Computed values

| Formula | Symmetry | Case | Theory | Remark | Result |
|---|---|---|---|---|---|
| SrSi<sub>2</sub> | R-3m | - | DFT-PBEsol | - | elastic stiffness coefficient c<sub>13</sub> 23.09 GPa; elastic stiffness coefficient c<sub>33</sub> 134.9 GPa; elastic stiffness coefficient c<sub>44</sub> 41.87 GPa; Poisson's ratio (Hill) 0.212; isotropic aggregate V<sub>P</sub> 5.995 km/s; v<sub>t</sub> (polycrystal) 3.626 km/s |
| HgZnSSe | R3m | uniaxial [0001] strain of -1% | HSE06@PBE | - | theoretical minimum vertical band gap 1.232 eV |
| MgMnZnN<sub>3</sub> | Cc | - | DFT-PBEsol | - | N(E) within ~0.4 eV of E<sub>F</sub> 0.253 states/eV per atom; near-E<sub>F</sub> spin polarization 9.20 %; highest spin magnetic moment among all atomic sites 1.705 Bohr magnetons |
| tetragonal PtS | - | (001) biaxial strain, ε = -2% | optB88-vdW | - | energy difference ΔE with respect to the unstrained lattice 6.742 meV/atom; average of the two in-plane principal stresses (tension taken as positive) -2.994 GPa |
| HfSnS<sub>4</sub> | P-4m2 | - | DFT-PBE | doubtful: it includes the strain energy of another functional's geometry | formation energy -0.75 eV per atom |
| ordered PbSe<sub>0.5</sub>Te<sub>0.5</sub> | P4/mmm | under 1.5 GPa pressure | DFT (LDA) | - | bulk modulus B<sub>0</sub> 59 GPa |
| In<sub>4</sub>TeSe<sub>2</sub>S | P3m1 | - | PET-OMat-S+D3(BJ) (machine-learned potential) | - | elastic stiffness coefficient c<sub>44</sub> 9.25 GPa; Poisson's ratio (Hill) 0.289 |
| ScGaGeSiO<sub>7</sub> | P1 | -3% biaxial strain parallel to (001), zero out-of-plane strain | r2SCAN+D3(BJ)-ATM | - | direction-averaged optical dielectric constant 3.451; zero-frequency electronic refractive index (directional average) 1.858 |
| L10 PtV | - | - | optB86b-vdW | - | N(E) within ~0.4 eV of E<sub>F</sub> 0.853 states/eV per atom |
| rhombohedral BiFeO3 | R3c | -3% biaxial strain in the (10-10) plane, other dimensions held | PET-OMat-S (machine-learned potential) | not the ground state | energy difference ΔE with respect to the unstrained lattice 18.26 meV/atom; average of the two in-plane principal stresses (tension taken as positive) -8.168 GPa |
| ordered HfS<sub>0.5</sub>Se<sub>1.5</sub> | - | atomically thin sheet, in-plane ε<sub>xx</sub> = ε<sub>yy</sub> = +1.5% | DFT-PBE | - | energy difference ΔE with respect to the unstrained lattice 4.657 meV/atom; mean in-plane stress (σ<sub>xx</sub> + σ<sub>yy</sub>)/2 (negative in compression) 1.192 N/m |
| GaAl3O6 | Cm | - | PET-MAD-S 1.6 (machine-learned potential) | - | mean atomic volume 9.7 Å^3/atom |
| SnSiGe<sub>8</sub>C<sub>2</sub> | Cm | - | PBE+D3(BJ) | - | N(E) within ~0.4 eV of E<sub>F</sub> 0.098 states/eV per atom |
| Hf<sub>2</sub>PtNiGe<sub>2</sub> | P-4m2 | (001) biaxial strain, ε = -1% | DFT-PBE | - | mean atomic volume 18.0 Å^3/atom |
| WReS<sub>4</sub> | P-6m2 | - | rev-vdW-DF2 | - | ρ<sub>calc</sub> 7.731 g/cm^3; average distance from each atom to its closest neighbor 2.411 Å; lattice parameter a 3.182 Å; unit cell dimension c 12.21 Å; mean W-site bond distance (CN = 6) 2.420 Å |
| CoNiSi<sub>2</sub> | Pmc2<sub>1</sub> | - | DFT-PBEsol | - | lattice parameter a 3.106 Å; b-axis lattice constant 5.751 Å; unit cell dimension c 5.191 Å; ρ<sub>calc</sub> 6.224 g/cm^3; average distance from each atom to its closest neighbor 2.256 Å; smallest first-neighbour distance of nickel 2.277 Å |